non-crystalline In-Zn oxide of metal composition In:Zn = 1:3, O atom (bonded to 1 In and 3 Zn; 3.79 Å from the defect) at an O vacancy (charge 0; the missing O was bonded to 4 Zn; nearest metals Zn at 1.6 Å, Zn at 1.8 Å, Zn at 1.9 Å, Zn at 2.1 Å and Zn at 3.5 Å)
functional: r²SCAN
remark: such values missed their lab check; a learned potential made the glass; the sign means little, as η is near 1
NQCC C_Q for ¹⁷O: -2.59 MHz
EFG asymmetry parameter η: 0.92

amorphous Hf2Si2O5N2, reaction Si-N + HCl → Si-Cl + H-N of one molecule with one Si-N bond, at one 1.7 Å bond picked for a low transition state, with the attacked Si bonded to 3 O and 1 N, and the leaving N to 2 Si and 2 Hf at angles of 88°, 121° and 142° to the bond
functional: r2SCAN on r2SCAN+rVV10 geometries
remark: barely checked against measurements; a learned potential made the glass; probably about 0.2 eV too low, to judge by coupled cluster on molecules; the search is unsure in glasses with a metal; the highest of 2 saddles; includes the molecule's move from another atom, where it may react more easily; the attacked bond doesn't fully break
activation energy relative to the molecule's lowest-energy state next to the bond: 0.55 eV

zircon-type hafnium silicate, interstitial antimony (Sb_i) diffusion, path: the lowest for long-range travel along one line, charge -1
functional: r²SCAN
remark: a rival form or path lies close; not checked against measurements
diffusion barrier at -1.5% volume change under isotropic (hydrostatic) strain: 0.598 eV
diffusion barrier at +1.5% volume change under isotropic (hydrostatic) strain: 0.593 eV
migration barrier Em (ε_biaxial = +2%, (001) plane): 0.223 eV
Em under [100] uniaxial stress at -1% strain (most favourable orientation): 0.858 eV
Em under [100] uniaxial stress at +1% strain (most favourable orientation): 0.730 eV

orthorhombic Ta3B4 in No. 71
functional: r2SCAN + Boltzmann transport
remark: this method missed its lab check
a-axis phonon-limited resistivity at 295 K: 7.63 micro-ohm cm
b-axis phonon-limited resistivity at 295 K: 10.1 micro-ohm cm
c-axis phonon-limited resistivity at 295 K: 11.1 micro-ohm cm
ρph,avg at 295 K (average over directions): 9.39 micro-ohm cm

gaseous BiF, name: bismuth monofluoride
functional: G0W0@ωB97X-D3(BJ)//ωB97X-D3(BJ)
remark: not checked against measurements
binding energy of occupied level 7, counted from the highest, with levels of like energy grouped: 19.5 eV
binding energy of occupied level 8, counted from the highest, with levels of like energy grouped: 34.4 eV

a 6-layer stack of MoS2 in AbA BcB CaC AbA BcB AbA stacking, sites lettered from the bottom, anions in capitals
functional: HSE06 on r2SCAN+rVV10 geometries
remark: not checked against measurements
layer 6 contribution to the VBM (layers counted from the bottom): 9 %
conduction band edge at K with respect to the vacuum level above the slab: -4.369 eV
CBM weight on layer 1 from the bottom: 100 %
CBM weight on layer 2 from the bottom: 0.00 %
CBM weight on layer 3 from the bottom: 0.00 %
CBM weight on layer 4 from the bottom: 0.00 %

monoclinic zirconia, complex formed by nitrogen replacing oxygen and niobium replacing zirconium, ground-state structure at each charge state q
functional: HSE
remark: the pair may not be bound; the supercell may bias an open shell's anisotropy; not checked against measurements
ΔE^f (q = -2, EF = Ev, hydrostatic, ΔV/V0 = -1.5%): 90 meV
ΔE^f (q = -2, EF = Ev, hydrostatic, ΔV/V0 = +1.5%): -50 meV
strain-induced shift in formation energy under -2% in-plane biaxial strain on (001), q = -2, EF = E_VBM: 316 meV
strain-induced shift in formation energy under +2% in-plane biaxial strain on (001), q = -2, EF = E_VBM: -217 meV
formation energy relative to the unstrained crystal at -1% strain under [100] uniaxial stress, charge -2, Fermi energy at the valence band edge: 102 meV
formation energy relative to the unstrained crystal at +1% strain under [100] uniaxial stress, charge -2, Fermi energy at the valence band edge: -97 meV

Zr interstitial in a-W50Si20N30, relaxed from the largest voids, site-averaged
functional: r²SCAN
remark: this method missed its lab check; a learned potential made the glass; single hops understate the barrier to diffusion
minimum single-hop barrier: 2.21 eV
E_sol at the saddle point of the easiest hop, referenced to bulk Zr: 0.94 eV

hydroxylated α-cristobalite SiO2(101) surface with a single-silanol density of 4.9 OH/nm², etch step (*O)3Si(OH) + HF(g) + NH3(g) → (*O)3SiF + H2O(g) + NH3(g) (HF replacing OH, with NH3 as the proton's relay), surface unit cell of 1.63 nm²
functional: transition-state theory on r2SCAN+rVV10
remark: this method missed its lab check on barriers; a higher saddle may lie on the way; other bonds change too; the products lie above the transition state; the saddle covers only a later part of the step
log10(k/s⁻¹) from the adsorbed state at 25 °C: -4.7
log10(k/s⁻¹) from the adsorbed state at 250 °C: 3.3
log10(k/s⁻¹) from the adsorbed state at 600 °C: 7.6

non-crystalline In–Ga–Zn oxide with [In]:[Ga]:[Zn] = 4:1:1, O atom (bonded to 4 In; 3.36 Å from the defect) at an O vacancy with one H 2.6 Å away (charge -1; as H on metal; the missing O was bonded to 3 In and 1 Zn; the metals nearest to the vacant site are Ga at 1.7 Å, In at 1.7 Å, In at 2.5 Å, In at 2.9 Å and Zn at 3.2 Å)
functional: LAK on r2SCAN geometries
remark: such values missed their lab check; a learned potential made the glass; metals trap two of the electrons, and in HSE06 such forms are almost never as stable as charge +1
NQCC C_Q for ¹⁷O: -1.98 MHz

polar orthorhombic (Pca21) HfO2 with Ba on 3.12% of the cation sites and Mo on 3.12% of the cation sites, stress-free, one quasi-random Hf30BaMoO64 cell, single domain, axis 1 the long one and 3 along the polarization as counted from fluorite
functional: r²SCAN
remark: not checked against measurements
elastic constant C44: 88 GPa
elastic constant C55: 76 GPa
elastic constant C66: 118 GPa

reactant complex of the gas-phase protolysis Ni(tmeda)Cl2 + H2O2 → Ni(tmeda)(OOH)Cl + HCl, triplet; tmeda: tetramethylethylenediamine
functional: PBE0-D3(BJ)//ωB97X-D3(BJ)
remark: not checked against measurements
enthalpy relative to the separated reactants at 298 K: -68.0 kJ mol⁻¹